Formula, System, Method, Remark, Result
Si(001) with an overlayer of HfSiO₄, Hf atom (bonded to 5 O at 1.93 to 2.77 Å and 1 Si at 2.79 Å; 1.6 Å from the defect's centre; 1.7 Å into the amorphous HfSiO4 from the interface) at an O vacancy (charge 0; 0.4 Å into the amorphous HfSiO4 from the interface) in a stack, r2SCAN ΔSCF on HSE06 geometries, atoms' shifts narrowly missed their lab check; one small model of the interface; the frozen core made Hf's shifts 21% too large in test molecules, core-level Hf 4f binding-energy shift (relative to the mean line inside the amorphous HfSiO4 without the defect) -0.82 eV
SiBr₂ bound to the Si-terminated (210) face of HfSi (unit cell with b < c < a), -, rev-vdW-DF2, "this method missed its lab check; some starts fell apart, so it may be short-lived", "adsorption energy (negative if bound) -2.90 eV; formation energy (against HBr(g), SiH4(g) and H2(g)) -3.12 eV"